* BaZn(BF4)F3 (P21/m): r2SCAN+rVV10 shear modulus 22 GPa, Young's modulus 58 GPa
* Br<sub>4</sub>Cs<sub>2</sub>I<sub>2</sub>Pd (I4/mmm): r2SCAN+rVV10 shear modulus 8 GPa, Young's modulus 22 GPa
* CaC2-type lutetium dicarbide: r2SCAN shear modulus 50.9 GPa, Young's modulus 135 GPa
* Y2Be4O7 (P-4): r2SCAN shear modulus 83 GPa, Young's modulus 210 GPa
* ScNbNi2Sn2 (R3m): r2SCAN shear modulus 78 GPa, Young's modulus 194 GPa
* ScWB3 (Cmcm): r2SCAN shear modulus 234 GPa, Young's modulus 541 GPa
* B20 GaPd: r2SCAN shear modulus 57 GPa, Young's modulus 150 GPa
* As<sub>2</sub>CaZn<sub>2</sub> (P-3m1): r2SCAN shear modulus 41 GPa, Young's modulus 102 GPa
* Ca<sub>4</sub>Li<sub>2</sub>OSi<sub>2</sub> (I4/mmm): r2SCAN shear modulus 39.6 GPa, Young's modulus 96 GPa
* As<sub>2</sub>KSn<sub>2</sub> (P6<sub>3</sub>/mmc): r2SCAN shear modulus 11 GPa, Young's modulus 29 GPa
* Er<sub>4</sub>Rh<sub>7</sub>Sn<sub>6</sub> (Im-3m): PBE shear modulus 66.5 GPa, Young's modulus 169 GPa
* CCdTi<sub>2</sub> MAX phase: r2SCAN shear modulus 69 GPa, Young's modulus 174 GPa
* NbS<sub>2</sub>V (P-3m1): PBE shear modulus 101 GPa, Young's modulus 246 GPa
* Rb5Nb4VO15 (Pm): r2SCAN+rVV10 shear modulus 30 GPa, Young's modulus 76 GPa
* MgHg2Se3 (Imm2): r2SCAN+rVV10 shear modulus 14 GPa, Young's modulus 38 GPa
* Au<sub>2</sub>IrMn<sub>2</sub> (I4/mmm): r2SCAN shear modulus 60 GPa, Young's modulus 159 GPa
* perovskite terbium orthochromite: PBE shear modulus 93 GPa, Young's modulus 240 GPa
* BeCuMg (Cmcm): r2SCAN shear modulus 74 GPa, Young's modulus 177 GPa
* MoU<sub>2</sub> (P6/mmm): r2SCAN shear modulus 82 GPa, Young's modulus 215 GPa
* Al<sub>3</sub>C<sub>3</sub>Ho (P6<sub>3</sub>/mmc): PBE shear modulus 137.2 GPa, Young's modulus 320 GPa
* NiSi<sub>2</sub>Y (Cmcm): r2SCAN shear modulus 73 GPa, Young's modulus 184 GPa
* neptunium monotelluride (NpTe) (Fm-3m): r2SCAN+rVV10 shear modulus 31 GPa, Young's modulus 80 GPa
* AsPdRh (P-62m): r2SCAN shear modulus 55 GPa, Young's modulus 150 GPa
* Ga<sub>4</sub>Mg (Immm): PBE shear modulus 6 GPa, Young's modulus 17 GPa